Computed values

r2SCAN+U+rVV10 run on MnI2F2 (space group Cmmm) finished: nearest-neighbour bond length d(Mn–F) = 1.77 angstrom, nearest-neighbour bond length d(Mn–I) = 2.91 angstrom
r2SCAN run on Ti2As (space group Pnma) finished: nearest-neighbour bond length d(Ti–As) = 2.53 angstrom
r2SCAN run on Sr2MgTaO6 (space group Fm-3m) finished: nearest-neighbour bond length d(Ta–O) = 1.97 angstrom, nearest-neighbour bond length d(Mg–O) = 2.03 angstrom, nearest-neighbour bond length d(Sr–O) = 2.83 angstrom
r2SCAN+rVV10 run on Tl3YSc2Te6 (space group C2/m) finished: nearest-neighbour bond length d(Sc–Te) = 2.95 angstrom, nearest-neighbour bond length d(Y–Te) = 3.06 angstrom, nearest-neighbour bond length d(Tl–Te) = 3.37 angstrom
r2SCAN run on NiAu6Zn (space group P4/mmm) finished: first-neighbor distance r(Au–Au) = 2.82 angstrom, nearest-neighbour bond length d(Ni–Au) = 2.83 angstrom, nearest-neighbour bond length d(Au–Zn) = 2.85 angstrom
r2SCAN run on MgNiPdGa (space group F-43m) finished: nearest-neighbour bond length d(Mg–Ni) = 2.62 angstrom, nearest-neighbour bond length d(Mg–Pd) = 2.62 angstrom, nearest-neighbour bond length d(Ni–Ga) = 2.62 angstrom
r2SCAN run on L12 Pd3Au (space group Pm-3m) finished: nearest-neighbour bond length d(Pd–Au) = 2.80 angstrom, first-neighbor distance r(Pd–Pd) = 2.80 angstrom
r2SCAN run on SrAu2Zn5 (space group Immm) finished: nearest-neighbour bond length d(Au–Zn) = 2.55 angstrom, nearest-neighbour bond length d(Sr–Au) = 3.26 angstrom
r2SCAN run on Sc6SiP2Se3 (space group C2/m) finished: nearest-neighbour bond length d(Sc–P) = 2.62 angstrom, nearest-neighbour bond length d(Sc–Si) = 2.64 angstrom, nearest-neighbour bond length d(Sc–Se) = 2.77 angstrom
r2SCAN+rVV10 run on C12H16MoO6S4 (space group P-1) finished: nearest-neighbour bond length d(H–C) = 1.08 angstrom, nearest-neighbour bond length d(O–S) = 1.44 angstrom, nearest-neighbour bond length d(C–O) = 1.45 angstrom, first-neighbor distance r(S–S) = 2.04 angstrom, nearest-neighbour bond length d(Mo–C) = 2.26 angstrom
r2SCAN+rVV10 run on Ca2PaPuAs4 (space group P2/m) finished: nearest-neighbour bond length d(Pa–As) = 2.83 angstrom, nearest-neighbour bond length d(Pu–As) = 2.94 angstrom, nearest-neighbour bond length d(Ca–As) = 2.97 angstrom
r2SCAN run on ZrTa4Nb5 (space group P4/mmm) finished: nearest-neighbour bond length d(Ta–Nb) = 2.83 angstrom, nearest-neighbour bond length d(Zr–Nb) = 3.00 angstrom